First-principles data

NiGeSb (Pbca, orthorhombic) by r2SCAN+rVV10 → B_0 113 GPa
BaSrZrNbO6 (P4mm, tetragonal) by r2SCAN meta-GGA → B_0 173 GPa
KY(TeO3)2 (Pnma) by r2SCAN meta-GGA → B_0 30 GPa
α-ThSi2-type LaGe2 (I41/amd) by r2SCAN meta-GGA → B_0 69 GPa
ZnV2O4 (I41/a) by r2SCAN+U → B_0 188 GPa
CaLaAlO4 (Cmcm, orthorhombic) by r2SCAN meta-GGA → B_0 168 GPa
Tb6Ni2Hg (Immm, orthorhombic) by r2SCAN meta-GGA → B_0 61 GPa
Na2TeO3 (sodium tellurite) (P21/c, monoclinic) by r2SCAN meta-GGA → B_0 40 GPa